DFT results

crystal	space group	case	functional	valence band maximum below the vacuum level [eV]
ordered Cd0.25Zn0.75Te	No. 215	(110) surface plane, outermost layer CdZnTe2, subsurface Te, from the bulk band edges	r2SCAN+rVV10	5.38